According to PBE0-1/3, ordered HgSn$_{0.5}$Ge$_{0.5}$As$_2$ (I$\bar{4}$) has an average volume per atom of 26 Å³/atom.